DFT results

Crystal, System, Functional, Remark, Result
*NHN → *NH + *N over Ru(0001), -, harmonic transition-state theory on rev-vdW-DF2, this method missed its lab check on barriers, decadic logarithm of the forward rate coefficient in s⁻¹ at 200 °C 7.1; decadic logarithm of the forward rate coefficient in s⁻¹ at 300 °C 8.2; decadic logarithm of the forward rate coefficient in s⁻¹ at 400 °C 9.0; log10 of the backward rate constant in site⁻¹ s⁻¹ at 300 °C and unit coverages -11.6
"loss of one Cl atom from adsorbed MoCl₄ to the Mo(110) surface, leaving MoCl₃* and Cl*, at an oxygen precoverage of 6.2 atoms per nm²", 1.12 nm² cell, harmonic transition-state theory on optB88-vdW//rev-vdW-DF2, "the same calculation in rev-vdW-DF2 missed its lab check on clean surfaces' barriers; the layer rearranges into a higher form than its reference, and a lower one may exist; it may split as it lands; may be too fast, as any rise to the separated fragments isn't counted", decadic logarithm of the forward rate coefficient in s⁻¹ at 200 °C 8.2; decadic logarithm of the forward rate coefficient in s⁻¹ at 300 °C 9.0; decadic logarithm of the forward rate coefficient in s⁻¹ at 400 °C 9.6
the reaction Mo(HN(CH3)2)(N(CH3)2)(NH)* → Mo(N(CH3)2)(NH)* + HN(CH3)2* on Mo/N-terminated β-Mo2N(001), -, harmonic transition-state theory on optB88-vdW//rev-vdW-DF2, "the same calculation in rev-vdW-DF2 missed its lab check on barriers; the barrier may be too low, as DFT didn't follow the whole path", decadic logarithm of the forward rate coefficient in s⁻¹ at 200 °C 6.2; decadic logarithm of the forward rate coefficient in s⁻¹ at 300 °C 7.7; decadic logarithm of the forward rate coefficient in s⁻¹ at 400 °C 8.7; log10 of the backward rate constant in site⁻¹ s⁻¹ at 300 °C and unit coverages 4.5
dissociation of adsorbed CH₂CHCH₂ into adsorbed CH₂CCH₂ and an adsorbed H atom on Si-terminated IrSi(011) (axes b < a < c), -, harmonic transition-state theory on rev-vdW-DF2, this method missed its lab check on barriers, decadic logarithm of the forward rate coefficient in s⁻¹ at 200 °C 0.8; decadic logarithm of the forward rate coefficient in s⁻¹ at 300 °C 3.0; decadic logarithm of the forward rate coefficient in s⁻¹ at 400 °C 4.5; log10 of the backward rate constant in site⁻¹ s⁻¹ at 300 °C and unit coverages 7.2
the reaction SiF3I* → SiF3* + I* on Si-terminated C49-TiSi2(021) (axes a < c < b), -, harmonic transition-state theory on optB88-vdW//rev-vdW-DF2, the same calculation in rev-vdW-DF2 missed its lab check on barriers, decadic logarithm of the forward rate coefficient in s⁻¹ at 200 °C 9.2; decadic logarithm of the forward rate coefficient in s⁻¹ at 300 °C 9.7; decadic logarithm of the forward rate coefficient in s⁻¹ at 400 °C 10.1; log10 of the backward rate constant in site⁻¹ s⁻¹ at 300 °C and unit coverages -2.0; log10 of the reactive sticking probability at 300 °C -3.3
IrH(PF₃)₃* dissociation into IrH(PF₃)₂* and PF₃* on the Al/Ir-terminated IrAl(110) surface, -, harmonic transition-state theory on r²SCAN+rVV10//rev-vdW-DF2, "the same calculation in rev-vdW-DF2 missed its lab check on barriers; the barrier may be too low, as DFT didn't follow the whole path", decadic logarithm of the forward rate coefficient in s⁻¹ at 200 °C 2.1; decadic logarithm of the forward rate coefficient in s⁻¹ at 300 °C 4.1; decadic logarithm of the forward rate coefficient in s⁻¹ at 400 °C 5.5; log10 of the backward rate constant in site⁻¹ s⁻¹ at 300 °C and unit coverages -3.7
reaction Rh(acac)(CO)2* → Rh(CO)2* + acac* on Rh(111) precovered with 23.5 B per nm², "1.57 nm² cell, acac: acetylacetonate", harmonic transition-state theory on optB88-vdW//rev-vdW-DF2, "the same calculation in rev-vdW-DF2 missed its lab check on clean surfaces' barriers; the surface itself rearranges; the layer has a lower arrangement that the search missed; the saddle has no imaginary mode on a rigid slab; the search may have missed a lower arrangement of the layer; may be too fast, as any rise to the separated fragments isn't counted", decadic logarithm of the forward rate coefficient in s⁻¹ at 200 °C -7.4; decadic logarithm of the forward rate coefficient in s⁻¹ at 300 °C -3.9; decadic logarithm of the forward rate coefficient in s⁻¹ at 400 °C -1.3
splitting of surface-bound Si₂Cl₆ into adsorbed SiCl₂SiCl₃ and one chlorine adatom on the silicon-terminated (111) face of CoSi₂ precovered with 2.7 cobalt atoms per square nanometer, 1.12 nm² cell, harmonic transition-state theory on optB88-vdW//rev-vdW-DF2, the same calculation in rev-vdW-DF2 missed its lab check on clean surfaces' barriers; DFT didn't follow the whole path; the saddle is mainly another motion than the bond's breaking, decadic logarithm of the forward rate coefficient in s⁻¹ at 200 °C 11.6; decadic logarithm of the forward rate coefficient in s⁻¹ at 300 °C 11.7; decadic logarithm of the forward rate coefficient in s⁻¹ at 400 °C 11.8; log10 of the reactive sticking probability at 300 °C 0.0